r2SCAN run on ordered Hf0.875Ti0.125O2 [P1, No. 1] finished: elastic constant (C44) = 89.2 GPa, elastic constant (C55) = 103 GPa, elastic constant (C66) = 137 GPa, elastic constant (C14) = -8.0 GPa, elastic constant (C15) = 10.2 GPa, elastic constant (C16) = -2.6 GPa
r2SCAN+U+rVV10 run on lithiophorite (LiMn3Al2O12H6) finished: formation energy = -1.98 eV per atom
r2SCAN run on Na3SbO4 [P2/c] finished: gap slope with pressure = 61.1 meV/GPa, calculated gap slope with log volume = -4.72 eV, calculated least direct gap slope with log volume = -4.72 eV, hydrostatic bulk modulus = 77.2 GPa
r2SCAN shifted to the HSE06 gap run on barium zinc fluoride (BaZnF4) [Pnma, No. 62] finished: refractive index at 589 nm (along a) = 1.53, refractive index at 589 nm (along b) = 1.54, refractive index at 589 nm (along c) = 1.52 [experiment: BaZnF4 (Cmc21): refractive index = 1.49 (at 1060 nm, least principal value), refractive index = 1.517 (at 530 nm, along c)]
r2SCAN run on AlSc3O [Cmmm, No. 65] finished: elastic constant (C11) = 198 GPa, elastic constant (C12) = 43.6 GPa, elastic constant (C13) = 61.4 GPa, elastic constant (C22) = 173 GPa, elastic constant (C23) = 57.5 GPa, elastic constant (C33) = 223 GPa
r2SCAN+rVV10 run on C15H18ClNO2 [P-1, No. 2] finished: field gradient Vzz (N) = -7.06 ×10²¹ V/m², field gradient's asymmetry (N) = 0.35, quadrupole coupling size (N) = 3.49 MHz, highest NQR line (N) = 2.92 MHz, field gradient Vzz (Cl) = 34.3 ×10²¹ V/m², field gradient's asymmetry (Cl) = 0.14
r2SCAN run on Zn2RuY [P2_1/m, No. 11] finished: reflectance (450 nm) = 54 %, reflectance (550 nm) = 59 %, reflectance (633 nm) = 61 %, reflectance (650 nm) = 61 %
r2SCAN run on PbP2O7 [P2_1, No. 4] finished: formation energy = -1.94 eV per atom
r2SCAN run on Li2B2S5 [Cmcm, No. 63] finished: distance to the next valence band = 0.38 eV
r2SCAN run on L12 uranium trialuminide finished: reflectance (450 nm) = 59 %, reflectance (550 nm) = 52 %, reflectance (633 nm) = 54 %, reflectance (650 nm) = 56 %
HSE06 run on MgLaON [Pca2_1, No. 29] finished: calculated band gap = 2.54 eV
r2SCAN run on Al9Rh2Ca [I4_1/amd, No. 141] finished: volume = 16.5 Å³ per atom
r2SCAN run on IrNiBaAs2 [I-4m2, No. 119] finished: plasma frequency = 3.80 eV, rms Fermi velocity = 4.33 ×10⁵ m/s, resistivity times mean free path = 16.1 ×10⁻¹⁶ Ω m², lowest plasma frequency = 3.15 eV, highest plasma frequency = 4.09 eV, resistivity times mean free path along best axis = 13.4 ×10⁻¹⁶ Ω m²
r2SCAN run on Ga3Au4La2Ge [P-4m2, No. 115] finished: colour CIELAB (L*) = 80, colour CIELAB (a*) = -1, colour CIELAB (b*) = 7, colour CIELAB (C*) = 8
r2SCAN+rVV10 run on TlAsBr4 [C2/c, No. 15] finished: field gradient Vzz (Tl) = -7.88 ×10²¹ V/m², field gradient's asymmetry (Tl) = 0.00, field gradient Vzz (As) = -6.90 ×10²¹ V/m², field gradient's asymmetry (As) = 0.32, quadrupole coupling size (As) = 51.9 MHz, highest NQR line (As) = 26.4 MHz
r2SCAN run on V3GeC [Cmcm, No. 63] finished: states at the Fermi level = 0.55 per eV per atom
r2SCAN run on TaSc2Ge2 [P4/mbm, No. 127] finished: nearest neighbours (Ge–Ge) = 2.62 Å, nearest neighbours (Sc–Ge) = 2.71 Å, nearest neighbours (Ta–Ge) = 2.72 Å
r2SCAN run on WRbAsO6 [P312, No. 149] finished: hole mass (in the ab plane) = 11 m_e, hole mass (along c) = 7.0 m_e
r2SCAN run on YMg2S3 [P-3m1] finished: colour CIELAB (L*) = 41, colour CIELAB (a*) = 13, colour CIELAB (b*) = -7, colour CIELAB (C*) = 15
r2SCAN+rVV10 run on C18H16BNO4 [Cc, No. 9] finished: energy above hull = 188 meV/atom, cohesive energy = 5.25 eV/atom, density = 1.44 g/cm³
r2SCAN run on Sr2P3 [Pnna, No. 52] finished: mean Bader charge (Sr) = 1.41 e, mean Bader charge (P) = -0.94 e
r2SCAN shifted to the HSE06 gap run on IrTlLi6O6 [R-3m, No. 166] finished: refractive index at long wavelengths = 2.45, electronic permittivity = 5.98, refractive index at 589 nm = 2.44, birefringence at long wavelengths = 0.181, birefringence at 589 nm = 1.474, onset of direct absorption at 1 per μm = 1.62 eV
r2SCAN+U run on V4Mn3GdO12 [R-3, No. 148] finished: magnetisation = 1.52 T
r2SCAN run on nickel hydrogencyanamide (NiC2N4H2) [Pnnm, No. 58] finished: energy above hull = 148 meV/atom, cohesive energy = 4.82 eV/atom, density = 2.58 g/cm³